Computed values

compound & case & theory & remark & equilibrium charge state for E$_F$ = E$_{VBM}$ of 4H-SiC [e] & equilibrium defect charge with E$_F$ aligned to the bottom of the conduction band of 4H-SiC [e] \\
\hline
Si_C near the interface of SiO$_2$ with the polar (0001) and (000-1) faces of 4H-SiC & SiC side of interface 1 between Si-face 4H-SiC(0001) and SiO$_2$, depth 6.4 Å, site with bonds to 4 Si & HISS & one site in one model; shallow levels aren't counted & 1 & 0.00 \\